Simulation summary

1. tetragonal HfTa4C5 (space group I4/m), (001) face, slab thickness = 4.5 Å: DFT-PBEsol calculated E_gap 0.00 eV
2. V-phase Sc2AlSi2, (100) face, slab thickness = 16.4 Å: DFT (LDA) (remark: doubtful: it includes the strain energy of another functional's geometry) surface energy γ 1.74 J m⁻²
3. V18Cu2NiP3 (space group P3): SevenNet-l3i5 (machine-learned potential) (remark: doubtful: it includes the strain energy of another functional's geometry) E_f -0.33 eV per atom
4. tetragonal YZr2N3 (space group I4/mmm), point defect P_N (next to 1 Y and 5 Zr), substitution level 1/15: r2SCAN+rVV10 density of states within about 0.4 eV of the Fermi energy 0.254 states/eV per atom
5. trigonal Y2ZrN3 (space group P-3m1), (10-10) face, slab thickness = 8.7 Å: r2SCAN+SOC (remark: doubtful: it includes the strain energy of another functional's geometry) surface energy γ 2.37 J m⁻²
6. MnCl2Br2 (space group P-1): DFT (r2SCAN) max. atomic spin moment m_s 3.036 μ_B
7. orthorhombic SrIrIn2 (space group Cmcm), (001) face, slab thickness = 4.0 Å: DFT-PBEsol E_vac − E_F 3.55 eV
8. monoclinic MgCu2SiS2TeSe (space group Cm): DFT-PBEsol transverse elastic wave velocity in the polycrystal 2.357 km/s, Debye temperature (elastic) 285.7 K
9. MgMoO4 (space group C2/c), sheet, 1 layer: r2SCAN+D3(BJ)-ATM E_f -2.42 eV per atom
10. tetragonal scheelite BiVO4: DFT (LDA) E_f -2.30 eV per atom
11. rhombohedral ordered Ga0.125Al0.875As0.5Sb0.5 (space group R3), point defect Al_i^0, 32-atom simulation cell: hybrid DFT (HSE06) calculated maximum bandgap in the neighbourhood of the Fermi energy 0.442 eV, calculated occupied-unoccupied gap 0.000 eV
12. cubic Cu3Al (space group Pm-3n), point defect Pb_Al, substitution level 1/8: MACE-MPA-0 (machine-learned potential) substitution energy 1.56 eV
13. MgTi3O6, (11-20) slab, thickness ≈ 8 Å, indices referred to the ordered cell, N substituted for the outermost O: DFT-PBEsol CBM depth below vacuum 4.99 eV
14. tetragonal ordered Rb0.5Na0.5MgP (space group P4mm), point defect V_P^0 (site 1 of 2), supercell size: 24 atoms, reference: pure elements: DFT (LDA) (remark: doubtful: it includes the strain energy of another functional's geometry) E_form 3.01 eV
15. monoclinic W4Ni3 (space group Cm), (010) face, slab thickness = 4.0 Å: DFT (r2SCAN) (remark: doubtful: the cell's symmetry or starting geometry may have kept it from a lower structure) surface energy γ 2.77 J m⁻²
16. CrPd3Cu3 (space group P63/m), (0001) surface, 6.6 Å film: DFT (r2SCAN) (remark: not the ground state) E_vac − E_F 4.92 eV
17. alpha-SnO (space group P4/nmm), nanosheet, 2 ML: DFT (LDA) CBM depth below vacuum 3.95 eV [measured: SnO (P4/nmm): electron affinity = 3.8 eV (printed film about 4 nm thick, UPS)]
18. orthorhombic Ca3MgIn (space group Cmcm), (001) face, slab thickness = 5.4 Å: hybrid DFT (HSE06) density of states within about 0.2 eV of the Fermi energy 0.577 states/eV per atom
19. RbMgCrBr6 (space group P312), (11-20) surface, 10.0 Å film: hybrid DFT (HSE06) surface energy γ 0.20 J m⁻²
20. Hf2Ni2Sn (space group P42/mnm), (100) surface, 14.0 Å film: SevenNet-l3i5 (machine-learned potential) surface energy γ 1.30 J m⁻²
21. tetragonal ordered ScIn0.8Ga0.2 (space group P4/mmm), (101) face, slab thickness = 9.4 Å: DFT-PBEsol E_vac − E_F 3.57 eV
22. tetragonal Fe6Co2PtNi (space group P4mm): DFT-PBEsol density of states within about 0.4 eV of the Fermi energy 0.903 states/eV per atom, spin polarisation near the Fermi level -42.95 %, max. atomic spin moment m_s 2.889 μ_B
23. monoclinic Ta4CS5 (space group C2/m), (100) face, slab thickness = 7.3 Å: DFT (r2SCAN) density of states within about 0.2 eV of the Fermi energy 0.279 states/eV per atom
24. Ta6MoC7 (space group C2/m), V substituting for Ta (site 1 of 3), 1 in 18: DFT-PBEsol density of states within about 0.4 eV of the Fermi energy 0.345 states/eV per atom